DFT results

At the DFT (r2SCAN) level, LaCuOS(100) [P4/nmm, no. 129] (film thickness 5.9 Å) shows a surface energy of 0.93 J/m2.
At the DFT-PBE level, a neutral missing Nb atom in TaNbC2 [R-3m, no. 166] (supercell of 32 atoms) shows a mean outward shift of the defect site's first shell of neighbours of 0.037 Å and a largest shift of a host atom of 0.070 Å.